Calculated properties

Au3ZrTe4 (P-43m) by r²SCAN+rVV10 (remark: metallic, and in good metals electrons carry most of the heat) → ratio of bulk modulus to shear modulus 1.99, compressional wave velocity 2.54 km/s, shear wave velocity 1.39 km/s, v<sub>m</sub> 1.55 km/s, θ<sub>D</sub> 150 K, minimum lattice thermal conductivity 0.31 W/(m·K)
tetragonal NbMnAu<sub>2</sub> (P4/mmm) by DFT (r2SCAN) (remark: metallic, and in good metals electrons carry most of the heat) → ratio of bulk modulus to shear modulus 2.70, compressional wave velocity 4.11 km/s, shear wave velocity 2.05 km/s, v<sub>m</sub> 2.30 km/s, θ<sub>D</sub> 267 K, minimum lattice thermal conductivity 0.70 W/(m·K)
LaYRh2In4 (Amm2) by DFT (r2SCAN) (remark: metallic, and in good metals electrons carry most of the heat) → ratio of bulk modulus to shear modulus 3.07, compressional wave velocity 3.94 km/s, shear wave velocity 1.88 km/s, v<sub>m</sub> 2.11 km/s, θ<sub>D</sub> 223 K, minimum lattice thermal conductivity 0.54 W/(m·K)
orthorhombic CaTi<sub>5</sub>O<sub>11</sub> (Pnma) by DFT (r2SCAN) → ratio of bulk modulus to shear modulus 2.41, compressional wave velocity 8.58 km/s, shear wave velocity 4.43 km/s, v<sub>m</sub> 4.96 km/s, θ<sub>D</sub> 648 K, minimum lattice thermal conductivity 1.9 W/(m·K)
orthorhombic Sc<sub>3</sub>CuC<sub>4</sub> (Immm) by DFT (r2SCAN) (remark: metallic, and in good metals electrons carry most of the heat) → ratio of bulk modulus to shear modulus 1.59, compressional wave velocity 8.21 km/s, shear wave velocity 4.80 km/s, v<sub>m</sub> 5.33 km/s, θ<sub>D</sub> 703 K, minimum lattice thermal conductivity 2.0 W/(m·K)
tetragonal Ta<sub>5</sub>Rh<sub>4</sub>Pt (P4/mmm) by DFT (r2SCAN) (remark: metallic, and in good metals electrons carry most of the heat) → ratio of bulk modulus to shear modulus 2.73, compressional wave velocity 4.91 km/s, shear wave velocity 2.43 km/s, v<sub>m</sub> 2.73 km/s, θ<sub>D</sub> 325 K, minimum lattice thermal conductivity 0.87 W/(m·K)
triclinic V<sub>4</sub>Mo<sub>2</sub>O<sub>13</sub> (P1) by r²SCAN+U → ratio of bulk modulus to shear modulus 1.40, compressional wave velocity 5.62 km/s, shear wave velocity 3.40 km/s, v<sub>m</sub> 3.76 km/s, θ<sub>D</sub> 483 K, minimum lattice thermal conductivity 1.3 W/(m·K)
La8Al (I4/mmm) by DFT (r2SCAN) (remark: metallic, and in good metals electrons carry most of the heat) → ratio of bulk modulus to shear modulus 2.16, compressional wave velocity 2.69 km/s, shear wave velocity 1.44 km/s, v<sub>m</sub> 1.61 km/s, θ<sub>D</sub> 147 K, minimum lattice thermal conductivity 0.29 W/(m·K)